Q: What does r2SCAN+rVV10 give for Au(001) deposited on Sr-terminated orthorhombic perovskite-structured SrHfO₃(010)?
A: The spacing is 2.61 Å.

Q: What does r2SCAN+rVV10 give for Mo(110) deposited on Li-terminated γ-LiAlO2-structured LiAlO₂(101)?
A: The spacing is 1.88 Å.

Task: estimate the r2SCAN+rVV10 result for Cu₃Au(111) deposited on rhombohedral trifluoride-structured AlF₃(112̄0).
Answer: spacing 2.47 Å

Q: What does r2SCAN+rVV10 give for Sn(100) on MoO3(100) (molybdite structure)?
A: The spacing is 2.38 Å.